DFT results

According to r2SCAN+rVV10, lithium ethanethiolate (C2H5LiS) (P2_1/c, no. 14) has a B0 of 11 GPa.

At the r2SCAN+U level, V3Sc2O8 (P-1, no. 2) shows a B0 of 188 GPa.

According to r2SCAN, Ni4ErB (P6/mmm, no. 191) has a B0 of 180 GPa.

At the r2SCAN level, SnAl3Ag4La2 (P-4m2, no. 115) shows a B0 of 80 GPa.

According to r2SCAN+rVV10, ordered CdSnSb1.5As0.5 (C2, no. 5) has a B0 of 48 GPa.

According to r2SCAN, Ni7Ca2 (R-3m, no. 166) has a B0 of 123 GPa.

According to r2SCAN, Pt2AgTe3 (P-3m1, no. 164) has a B0 of 52 GPa.

At the r2SCAN level, AuPd3Y4 (Pmm2, no. 25) shows a B0 of 89 GPa.

At the r2SCAN level, Y2Ni2Cu3 (C2/m) shows a B0 of 105 GPa.

At the r2SCAN+rVV10 level, V2NbS6 (C2/m, no. 12) shows a B0 of 35 GPa.

At the r2SCAN level, Ca3Si9B36C (R3m) shows a B0 of 168 GPa.

At the r2SCAN level, InAg2BS4 (I-4, no. 82) shows a B0 of 74 GPa.

At the r2SCAN level, Cr4TaSc (F-43m, no. 216) shows a B0 of 209 GPa.

According to r2SCAN, IrCo2MgC (P4/mmm, no. 123) has a B0 of 189 GPa.

According to r2SCAN, SrAu2Sn (P63/mmc) has a B0 of 52 GPa.

At the r2SCAN level, PtHfCa (P4/nmm, no. 129) shows a B0 of 74 GPa.

According to r2SCAN+rVV10, C5H8NO8PSr2 (P-1, no. 2) has a B0 of 30 GPa.

According to r2SCAN+rVV10, C2H4N8O6 (P-1, no. 2) has a B0 of 16 GPa.

As measured, Ir (Fm-3m) has a bulk modulus of 370 GPa (polycrystal, 298 K). At the r2SCAN level, iridium (Ir) (R-3m, no. 166) shows a B0 of 377 GPa.

At the r2SCAN level, InZnCu2S4 (I-42m, no. 121) shows a B0 of 78 GPa.

In the lab, BaBr2 (Pnma) shows a bulk modulus of 38.6 GPa. According to r2SCAN+rVV10, hexagonal BaBr2 (P-62m) has a B0 of 33 GPa.

At the r2SCAN level, Ti6AgS12 (C2/m, no. 12) shows a B0 of 39 GPa.

According to r2SCAN, Ca2InRuO6 (C2/m) has a B0 of 165 GPa.

According to r2SCAN, InNi2Mg6 (Immm, no. 71) has a B0 of 50 GPa.